## perovskite compound KTaO3, (111) film at 0% biaxial strain, space group Pm-3m, pseudocubic axes a ≤ b ≤ c
r2SCAN+rVV10 results
remark: this method missed its lab check; r2SCAN+rVV10 missed a lab check of how strain shifts anatase's soft mode; the soft mode is very sensitive to the pseudopotentials
soft phonon frequency for polarization along a: 88 cm-1
soft phonon frequency for polarization along b: 88 cm-1
polar soft-mode frequency ω_SM along c: 88 cm-1
soft-mode fraction of the ionic dielectric tensor component ε_ion,aa: 0.96
fraction of the b-axis ionic permittivity due to the soft mode: 0.96
soft-mode dielectric strength normalised to the sum over all polar phonons (E ∥ c): 0.96

## Ti atom dissolved interstitially in amorphous HfO2, charge state +2, E_F at midgap, averaged over the lowest-energy site of each cell
PBEsol on r2SCAN geometries results
remark: not checked against measurements; a learned potential made the glass; an electronic state is unsure; the glass settled further in some cells; this method may prefer other sites
incorporation energy with respect to bulk Ti: -1.78 eV
formation energy with μ_Ti set to the energy of an isolated Ti atom: -7.61 eV

## nitrided SiO2 on the polar faces of 4H-SiC, Si atom (bonded to 2 O at 1.57 to 1.60 Å, 1 H at 1.64 Å and 1 N at 1.66 Å; 3.0 Å from the defect's centre; 1.4 Å into the amorphous SiO2 from the interface at the Si face (0001) of 4H-SiC) at an O vacancy (charge +1; spin moment 1 μB; 2.0 Å into the amorphous SiO2 from the interface at the Si face (0001) of 4H-SiC) in a stack
r2SCAN ΔSCF on HSE06 geometries results
remark: atoms' shifts narrowly missed their lab check; one small model of the interface; the mean of any spin-split line; atoms move off their sites; the carrier is trapped on other atoms nearby; the frozen core made Si's shifts 12% too large in test molecules; includes this model's interface dipole
ΔBE(Si 2p) vs. the interior average of defect-free 4H-SiC: 2.52 eV

## Si(OEt)4 adsorbed on Ge(100)-(2×1), with one OH and one H on each dimer, and every OH on the same side of the row, 0.78 intact molecules per nm²
r2SCAN+rVV10 results
deformation energy of the substrate: 0.18 eV
E(adsorbate in adsorbed geometry) − E(relaxed free adsorbate): 0.17 eV
adsorbate-surface interaction energy relative to the deformed fragments: -1.38 eV
nonlocal dispersion contribution to the adsorption energy: -0.56 eV

## amorphous In2O3, O atom (bonded to 4 In at 2.15 to 2.34 Å), defect-free, quenched sample 5
r²SCAN results
remark: such values missed their lab check; a learned potential made the glass
¹⁷O quadrupolar coupling constant C_Q: -3.21 MHz
electric field gradient asymmetry parameter: 0.75

## TiAl in P4/mmm, cleavage on the (100) plane, L10 structure, cut between atomic planes 1.99 Å apart, with Ti and Al outermost on both sides
r²SCAN results
dangling-bond density of the as-cut surface: 49.5 per nm²
longitudinal stiffness coefficient C_nnnn along the plane normal n: 189 GPa

## reaction Al(CH3)(Cp)* → Al(Cp)* + CH3* on Al/Co-terminated CoAl(110)
harmonic transition-state theory on RPBE//rev-vdW-DF2 results
remark: an adsorbate's ring lies on the surface, and has nearly left its metal
log10 of the rate constant of the forward reaction in s⁻¹ at 200 °C: -2.5
log10 of the rate constant of the forward reaction in s⁻¹ at 300 °C: 0.0
log10 of the rate constant of the forward reaction in s⁻¹ at 400 °C: 1.7

## amorphous indium aluminum zinc oxide (In:Al:Zn = 3:1:2 in atomic ratio) with interstitial hydrogen
HSE results
remark: a learned potential made the glass; not checked against measurements; the RPA puts such levels lower in energy
standard deviation of ε(+1/-1) across sites (hydride only for q = -1): 0.20 eV

## amorphous 2:1:3 indium-gallium-zinc oxide, O atom (bonded to 1 In, 1 Ga and 2 Zn; 3.15 Å from the defect) at an O vacancy (charge +2; the missing O was bonded to 3 In and 1 Zn; nearest metals In at 2.2 Å, Zn at 2.4 Å, In at 2.4 Å, In at 2.5 Å and Zn at 2.8 Å)
r²SCAN results
remark: not checked against measurements; a learned potential made the glass; without the cell's charged background, about 0.2 eV higher per unit of positive charge; with the core hole its sign may differ
O 1s binding energy shift in the initial-state approximation, relative to the O mean in the pristine film: -0.09 eV
ΔE_B(O 1s, initial state) with respect to the same site in the defect-free cell: 0.17 eV

## amorphous HfO2 on an amorphous SiO2 substrate, O atom (bonded to 2 Si at 1.71 to 1.72 Å and 1 Hf at 2.32 Å; 6.2 Å from the defect's centre; 1.4 Å into the amorphous SiO2 from the interface) at interstitial H (charge +1; 1.3 Å into the amorphous HfO2 from the interface) in a stack
HSE results
remark: one small model of the interface; includes a wider rearrangement of the stack
net charge on O from ground-state IAO population analysis: -0.87 e

## ferroelectric LiNbO3 in R3c, interstitial Ar, with the pure elements as reservoirs
rev-vdW-DF2 with HSE06 band edges results
remark: a lower state may be missing; the guest may have taken a host atom's site; not checked against measurements
formation energy for E_F in the middle of the band gap: 4.38 eV
favored charge state for the Fermi level at the gap center: 0.00 e

## ZnTe (F-43m) with Br on 6.25% of the Te sites (1.1×10²¹ cm⁻³), periodic array of neutral dopants, at the undoped r2SCAN+rVV10 lattice, no spin-orbit coupling
HSE06 on r2SCAN geometries results
remark: not checked against measurements
CBM-referenced L-valley energy of the dopant-free host: 0.398 eV
conduction valley shift (E_L − E_c)_doped − (E_L − E_c)_undoped: 0.227 eV

## unmodified ZrO2(-111) in the monoclinic phase, ordered monolayer of the phosphonic acid C6H2F5O3P (R-PO(OH)2 → RPO3H* + H*, R = pentafluorophenyl, H* on a surface anion)
rev-vdW-DF2 results
remark: this kind of calculation missed its lab check; at one density or more, protons moved, so the layer isn't quite the equation's product
energetically most favourable coverage on a per-molecule basis, of 2.25 and 3.38: 2.25 molecules/nm²

## an extra Ru atom in amorphous La2Hf2O7, charge +1, mean over cells' lowest sites
r²SCAN results
remark: a learned potential made the glass
atoms-in-molecules (AIM) charge on Ru: 0.65 e
N↑ − N↓: 1 μB

## AlInP2 in P-4m2, no. 115, Ta_{In}
HSE results
zero-phonon line (ZPL) for hole capture at q = 0: 1.17 eV
structural relaxation energy after a defect of charge 0 captures a hole: 0.14 eV
mean energy of the phonons coupled to hole capture by a centre of charge 0: 37 meV
lower limit of the Huang-Rhys parameter for hole capture at q = 0: 3.8
classical barrier ΔE_b for non-radiative hole capture in the 0 charge state: 1.86 eV
E_em (radiative h⁺ capture, initial charge 0): 1.03 eV

## thermal Ni(PF3)4–Si2H6 ALD of NiSi onto a NiSi(010) slab terminated by both Ni and Si (axes b < a < c), doses: 10 Pa for 2 s then 100 Pa for 10 s, with 5 s purges
a mean-field microkinetic model on rev-vdW-DF2 (worse than guessing on published processes) results
remark: this model missed its lab check; no growth of NiSi; that may be false, as this functional puts deposition too far uphill
net number of Ni atoms deposited per unit area per cycle at 400 °C: 0.00 atoms/nm²
net number of Si atoms deposited per unit area per cycle at 400 °C: 0.00 atoms/nm²

## bare Si0.5Ge0.5(100), with buckled dimers (p(2×2)), O atom (bonded to O, and to Ge of the surface) of intact adsorbed O3, coverage 0.82 per nm²
r2SCAN+rVV10 results
remark: one random arrangement of the alloy; at best metastable, as a reacted form is lower
interatomic distance between bonded O atoms: 1.40 angstrom
length of the O-Ge bond to the substrate: 1.87 angstrom
height along the surface normal, measured from the adsorbate-free slab's topmost heavy atom: 1.3 angstrom

## Sn/Pd(111) (single adatom)
GGA-PBEsol results
shortest interatomic distance to Pd at the equilibrium adsorption site (lowest in energy): 2.57 angstrom
vertical distance above the outermost atom of the clean surface, at the minimum-energy site: 2.01 angstrom
Bader charge at the most stable site: 0.68 e
unsigned Hirshfeld spin moment of the adatom in its ground-state adsorption site: 0.00 μB
energy in the hcp hollow less that in the fcc hollow: -0.033 eV

## gaseous OsCp, name: (cyclopentadienyl)osmium
binary-encounter-Bethe (BEB) theory on G0W0 levels//ωB97X-D3(BJ) results
remark: not checked against measurements; a structure keeps a stray imaginary mode
total electron impact ionisation cross-section at 8 eV: 0.804 Å²
total electron impact ionisation cross-section at 10 eV: 2.48 Å²
total electron impact ionisation cross-section at 12 eV: 4.19 Å²
total electron impact ionisation cross-section at 15 eV: 6.66 Å²
total electron impact ionisation cross-section at 20 eV: 10.7 Å²
total electron impact ionisation cross-section at 30 eV: 16.0 Å²

## (101) face of α-cristobalite SiO2 bearing 2.4 –OSi(CH3)3 and 2.4 –OH groups per square nanometer, band of the C-H stretch of CH3 bonded to Si (one mode per cell) at the reacting site after the step O-H* + HfCl4 → O-HfCl3* + HCl, supercell cross-section 1.6 nm²
GGA-PBEsol results
remark: not checked against measurements; one of several forms of this termination; the product may have lower forms; rough, from few k-points
per-cell infrared absorption intensity summed over x and y in the surface plane: 5.8 km/mol

## atomic S on the Si-terminated NiSi2(111) surface, 2.0 S atoms/nm², most stable site
r2SCAN+rVV10 on rescaled rev-vdW-DF2 geometries results
remark: the same calculation in rev-vdW-DF2 missed its lab check on pure metals
reaction energy for H2S(g) → S(ads) + H2(g) (negative if exothermic): -0.96 eV

## ferroelectric orthorhombic HfO2, H_{i}–Si_{Hf} pair, charge 0, spin 1/2, about C1 symmetry, nucleus: Si with 3 O at 1.64 to 1.66 Å and 1 H at 1.88 Å, part of the defect and with the most spin
HSE results
remark: this charge is never the stable one; the electron may be partly the host's own
N↑ − N↓ in the atom's Voronoi cell: 0.393 electrons
PAW-sphere s spin population of the atom: 0.121 electrons
site-projected net spin of p character (PAW sphere): 0.160 electrons
atomic d spin population ρ_d (PAW sphere): 0.018 electrons

## AlGa7As8 in F-43m, no. 216, Te_{As}, ordered alloy, 16e site, 4 Ga neighbours at a mean 2.46 Å, pure elements as reservoirs
r2SCAN with HSE06 band edges results
remark: not checked against measurements
formation energy for E_F in the middle of the band gap: 0.46 eV
favored charge state for the Fermi level at the gap center: 1 e

## the aqueous cleavage of the Si-Ge bond of Si(OH)3-Ge(SiH3)3 (a cluster model of SiGe) by water, 3 further explicit waters, in pure water, associative path
ωB97M-V/C-PCM//B3LYP-D4 results
remark: this method missed its lab check
Gibbs free energy of the reactant complex relative to the separated reactants at 25 °C: 11.5 kJ/mol
relative free energy ΔG of the adduct IM1 at 25 °C (separated reactants taken as zero): 61.3 kJ/mol
G_rel of transition state 2 (H transfer and Si–Ge bond rupture, 25 °C, zero at the isolated reactants): 70.8 kJ/mol
second-intermediate free energy referenced to the free reactants (bond broken, entering group bonded to the centre, 25 °C): 49.2 kJ/mol
Gibbs free energy of the product complex relative to the separated reactants at 25 °C: -64.9 kJ/mol